Relaxed structures from a DFT study of these cases:
- cleavage on the (101) plane of VAl3 (I4/mmm); D022 structure
- the (101) surface of VAl3 (I4/mmm); D022 structure

They can include metastable forms, forms that only their symmetry keeps from distorting, and reference structures, such as a clean host or a free molecule. Many lattices were held, and may come from another functional. Learned potentials proposed many of the starting structures, and made any amorphous part.

A slab (15 Al and 5 V atoms), relaxed in r2SCAN with the first 6 atoms held:
20
Lattice="3.7419 0 0 1.871 4.5223 0 0 0 28.7" pbc="T T F"
Al 3.742 1.996 12.212
V 1.871 0.122 13.063
Al 1.871 2.77 13.915
Al 3.742 0.896 14.767
Al 3.742 3.544 15.618
V 1.871 1.67 16.47
V 3.742 1.589 6.45
Al 3.742 4.214 6.993
Al 1.871 2.403 7.917
Al 3.742 0.461 8.793
V 3.742 3.11 9.677
Al 1.871 1.233 10.501
Al 1.871 3.885 11.353
Al 1.871 4.313 17.337
Al 3.742 2.42 18.194
Al 1.871 0.547 19.077
V 1.871 3.213 19.863
Al 3.742 1.335 20.741
Al 3.742 3.988 21.749
Al 1.871 2.089 22.435

A slab (15 Al and 5 V atoms), relaxed in r2SCAN with the first 6 atoms held:
20
Lattice="3.7419 0 0 1.871 4.5223 0 0 0 30.4" pbc="T T F"
Al 1.871 3.87 13.063
Al 3.742 1.996 13.915
V 1.871 0.122 14.767
Al 1.871 2.77 15.618
Al 3.742 0.896 16.47
Al 3.742 3.544 17.322
Al 1.871 1.195 6.465
V 3.742 1.612 8.089
Al 3.742 4.193 8.736
Al 1.871 2.387 9.645
Al 3.742 0.459 10.493
V 3.742 3.105 11.383
Al 1.871 1.224 12.205
V 1.871 1.668 18.156
Al 1.871 4.312 19.023
Al 3.742 2.4 19.876
Al 1.871 0.521 20.801
V 1.871 3.155 21.483
Al 3.742 1.423 22.504
Al 1.871 3.285 23.924

A slab (15 Al and 5 V atoms), relaxed in r2SCAN with the first 6 atoms held:
20
Lattice="3.7419 0 0 1.871 4.5223 0 0 0 28.7" pbc="T T F"
Al 1.871 1.222 12.212
Al 1.871 3.87 13.063
Al 3.742 1.996 13.915
V 1.871 0.122 14.767
Al 1.871 2.77 15.618
Al 3.742 0.896 16.47
Al 1.871 0.661 6.342
Al 1.871 3.357 7.056
V 3.742 1.556 7.945
Al 3.742 4.18 8.801
Al 1.871 2.305 9.658
Al 3.742 0.439 10.508
V 3.742 3.095 11.349
Al 3.742 3.548 17.333
V 1.871 1.672 18.152
Al 1.871 4.322 19.044
Al 3.742 2.424 19.875
Al 1.871 0.518 20.846
V 1.871 3.165 21.516
Al 3.742 1.492 22.392

A slab (15 Al and 5 V atoms, net moment 2.8 μB), relaxed in r2SCAN with the first 6 atoms held:
20
Lattice="3.7419 0 0 1.871 4.5223 0 0 0 28.7" pbc="T T F"
Al 1.871 1.222 12.212
Al 1.871 3.87 13.063
Al 3.742 1.996 13.915
V 1.871 0.122 14.767
Al 1.871 2.77 15.618
Al 3.742 0.896 16.47
Al 1.871 0.698 6.339
Al 1.871 3.369 7.063
V 3.742 1.559 7.955
Al 3.742 4.182 8.799
Al 1.871 2.31 9.659
Al 3.742 0.441 10.508
V 3.742 3.093 11.354
Al 3.742 3.545 17.334
V 1.871 1.667 18.169
Al 1.871 4.32 19.033
Al 3.742 2.408 19.9
Al 1.871 0.541 20.813
V 1.871 3.186 21.576
Al 3.742 1.385 22.548

A slab (30 Al and 10 V atoms, net moment 5.7 μB), relaxed in r2SCAN with the first 12 atoms held:
40
Lattice="1.871 4.5223 0 -5.6129 4.5223 0 0 0 28.7" pbc="T T F"
Al -3.742 5.744 12.212
Al 0 5.744 12.212
Al -1.871 3.87 13.063
Al -3.742 8.393 13.063
Al 0 1.996 13.915
Al -1.871 6.518 13.915
V -3.742 4.644 14.767
V 0 4.644 14.767
Al -1.871 2.77 15.618
Al -3.742 7.293 15.618
Al 0 0.896 16.47
Al -1.871 5.418 16.47
Al -3.742 5.22 6.339
Al 0 5.22 6.339
Al -1.871 3.37 7.063
Al -3.742 7.892 7.063
V 0 1.561 7.954
V -1.871 6.083 7.954
Al -3.742 4.184 8.799
Al 0 4.184 8.799
Al -1.871 2.312 9.659
Al -3.742 6.834 9.659
Al 0 0.442 10.508
Al -1.871 4.964 10.508
V -3.742 3.094 11.355
V 0 3.094 11.355
Al -3.742 3.545 17.334
Al 0 3.545 17.334
V -1.871 1.664 18.17
V -3.742 6.187 18.17
Al -1.871 4.318 19.033
Al -3.742 8.84 19.033
Al 0 2.406 19.899
Al -1.871 6.928 19.899
Al -3.742 5.062 20.815
Al 0 5.062 20.815
V -1.871 3.184 21.576
V -3.742 7.707 21.576
Al 0 1.389 22.552
Al -1.871 5.911 22.552

A slab (30 Al and 10 V atoms), relaxed in r2SCAN with the first 10 atoms held:
40
Lattice="1.871 4.5223 0 -5.6129 4.5223 0 0 0 29.5" pbc="T T F"
Al -1.871 3.87 13.064
Al -3.742 8.392 13.064
Al 0 1.996 13.915
Al -1.871 6.518 13.915
V -3.742 4.644 14.767
V 0 4.644 14.767
Al -1.871 2.77 15.619
Al -3.742 7.292 15.619
Al 0 0.895 16.47
Al -1.871 5.418 16.47
Al -3.736 5.237 6.378
Al -1.924 3.346 7.054
Al -3.698 7.927 7.058
V 0.027 1.61 8.008
V -1.893 6.107 8.051
Al -0.005 4.265 8.647
Al -3.735 4.208 8.83
Al -1.858 2.349 9.632
Al -3.753 6.897 9.663
Al -0.024 0.464 10.489
Al -1.843 4.975 10.499
V -3.741 3.098 11.379
V -0.001 3.103 11.375
Al -3.743 5.74 12.201
Al 0.003 5.751 12.209
Al -3.74 3.547 17.333
Al -0.002 3.537 17.325
V -1.869 1.662 18.158
V -3.742 6.189 18.154
Al -1.846 4.301 19.045
Al -3.769 8.834 19.035
Al -0.012 2.416 19.902
Al -1.859 6.912 19.871
Al -3.749 5.079 20.704
Al 0.006 5.022 20.887
V -1.897 3.156 21.526
V -3.719 7.703 21.483
Al 0.053 1.42 22.48
Al -1.914 5.883 22.476
Al -3.747 4.05 23.156

A slab (30 Al and 10 V atoms, net moment 5.7 μB), relaxed in r2SCAN with the first 12 atoms held:
40
Lattice="3.7419 0 0 0 9.0447 0 0 0 28.7" pbc="T T F"
Al 1.871 1.222 12.212
Al 0 5.744 12.212
Al 1.871 3.87 13.063
Al 0 8.393 13.063
Al 0 1.996 13.915
Al 1.871 6.518 13.915
V 1.871 0.122 14.767
V 0 4.644 14.767
Al 1.871 2.77 15.618
Al 0 7.293 15.618
Al 0 0.896 16.47
Al 1.871 5.418 16.47
Al 1.871 0.697 6.339
Al 0 5.22 6.339
Al 1.871 3.37 7.063
Al 0 7.892 7.063
V 0 1.561 7.954
V 1.871 6.083 7.954
Al 0 4.184 8.799
Al 1.871 8.706 8.799
Al 1.871 2.312 9.659
Al 0 6.834 9.659
Al 0 0.442 10.508
Al 1.871 4.964 10.508
V 0 3.094 11.355
V 1.871 7.616 11.355
Al 0 3.545 17.334
Al 1.871 8.067 17.334
V 1.871 1.664 18.17
V 0 6.187 18.17
Al 1.871 4.318 19.033
Al 0 8.84 19.033
Al 0 2.406 19.899
Al 1.871 6.928 19.899
Al 1.871 0.54 20.815
Al 0 5.062 20.815
V 1.871 3.184 21.576
V 0 7.707 21.576
Al 0 1.389 22.552
Al 1.871 5.911 22.552

A slab (30 Al and 10 V atoms), relaxed in r2SCAN with the first 10 atoms held:
40
Lattice="3.7419 0 0 0 9.0447 0 0 0 29.5" pbc="T T F"
Al 1.871 3.87 13.064
Al 0 8.393 13.064
Al 0 1.996 13.915
Al 1.871 6.518 13.915
V 1.871 0.122 14.767
V 0 4.644 14.767
Al 1.871 2.77 15.619
Al 0 7.292 15.619
Al 0 0.896 16.47
Al 1.871 5.418 16.47
Al 0 5.185 6.416
Al 1.871 3.338 7.066
Al 0 7.867 7.092
V 0 1.623 7.998
V 1.871 6.094 8.026
Al 1.871 8.798 8.634
Al 0 4.2 8.843
Al 1.871 2.328 9.642
Al 0 6.888 9.66
Al 0 0.447 10.475
Al 1.871 4.991 10.524
V 0 3.097 11.373
V 1.871 7.628 11.382
Al 1.871 1.221 12.197
Al 0 5.752 12.217
Al 0 3.545 17.337
Al 1.871 8.059 17.317
V 1.871 1.669 18.162
V 0 6.183 18.153
Al 0 8.82 19.011
Al 1.871 4.319 19.059
Al 0 2.438 19.893
Al 1.871 6.923 19.875
Al 1.871 0.566 20.691
Al 0 5.013 20.9
V 1.871 3.143 21.536
V 0 7.717 21.508
Al 1.871 5.944 22.442
Al 0 1.428 22.468
Al 1.871 8.626 23.118

A slab (30 Al and 10 V atoms, net moment 4.5 μB), relaxed in r2SCAN with the first 10 atoms held:
40
Lattice="1.871 4.5223 0 -5.6129 4.5223 0 0 0 29.5" pbc="T T F"
Al -1.871 3.87 13.064
Al -3.742 8.392 13.064
Al 0 1.996 13.915
Al -1.871 6.518 13.915
V -3.742 4.644 14.767
V 0 4.644 14.767
Al -1.871 2.77 15.619
Al -3.742 7.292 15.619
Al 0 0.895 16.47
Al -1.871 5.418 16.47
Al -3.737 5.173 6.343
Al -1.908 3.345 7.028
Al -3.715 7.911 7.049
V 0.038 1.602 7.982
V -1.908 6.093 8.015
Al -0.004 4.247 8.69
Al -3.736 4.194 8.829
Al -1.863 2.35 9.636
Al -3.748 6.883 9.679
Al -0.018 0.451 10.504
Al -1.853 4.968 10.511
V -3.737 3.099 11.366
V -0.004 3.099 11.355
Al -3.742 5.74 12.207
Al 0.001 5.748 12.21
Al -3.741 3.548 17.327
Al -0.001 3.539 17.324
V -1.867 1.666 18.178
V -3.746 6.189 18.167
Al -1.852 4.315 19.029
Al -3.759 8.842 19.023
Al -0.007 2.415 19.898
Al -1.864 6.927 19.855
Al -3.747 5.094 20.704
Al 0.005 5.041 20.844
V -3.704 7.717 21.519
V -1.908 3.163 21.551
Al 0.038 1.42 22.506
Al -1.897 5.899 22.485
Al -3.747 4.115 23.191
